Crystal  Symmetry  Case  Method  Result
CuMgHgInTe4  I-4  interstitial H  r2SCAN, against HSE06's band edges  position of the defect's donor level below E_CBM 0.29 eV; acceptor level above the VBM 0.92 eV; ionisation energy of the defect's deepest level with respect to the closer band edge 0.29 eV; ΔE_form(H_i, q = +1) at the VBM 0.98 eV
KIrS₂  P3̄m1  interstitial H atom  r2SCAN, against HSE06's band edges  position of the defect's donor level below E_CBM 1.18 eV; acceptor level above the VBM 1.27 eV; ionisation energy of the defect's deepest level with respect to the closer band edge 1.18 eV